formula  symmetry  system  functional  remark  surface energy [J m-2]
orthorhombic Sb₂Se₂S  Pnma, orthorhombic  (101) surface plane  r2SCAN+rVV10  -  0.2
monoclinic AgCuGa₂Te₂Se₂  C2, monoclinic  (120) surface plane  r2SCAN+rVV10  -  0.5
orthorhombic Ti₄Cr₂Ge₅  Ibam, orthorhombic  (120) surface plane  r²SCAN  -  1.8
tetragonal Ti₂ZnAl  P4/mmm, tetragonal  (203) surface plane  r²SCAN  -  1.9
LiAlSi  F-43m  (111) surface  r²SCAN  may be polar  1.0
Li6MgGa2  R-3m  (10-11) surface  r²SCAN  -  0.7
tetragonal Nb₄FeP  I422, tetragonal  (211) surface plane  r²SCAN  -  2.4
hexagonal YbPtIn  P6̄2m, hexagonal  (303̄2) surface plane  r²SCAN  -  1.1
cubic Rb₂Pb₂S₃  I2₁3, cubic  (110) surface plane  r2SCAN+rVV10  -  0.3
orthorhombic Mn₁₃Fe₃  Amm2, orthorhombic  (011) surface plane  r²SCAN  -  1.7
tetragonal ScMgNb  P4/nmm, tetragonal  (001) surface plane  r²SCAN  -  0.8
rhombohedral Au₇Tl₂  R3̄m, rhombohedral  (011̄5) surface plane  r²SCAN  -  0.6
tetragonal Pd₄Au₄Cd  I4/mmm, tetragonal  (110) surface plane  r²SCAN  -  1.3
cubic ZrRhBi  F4̄3m, cubic  (100) surface plane  r²SCAN  -  1.5
Na4Fe3AlO8  P1  (011) surface  r²SCAN  may be polar  1.1
pyrochlore La₂Hf₂O₇  Fd3̄m, cubic  (331) surface plane  r²SCAN  -  1.3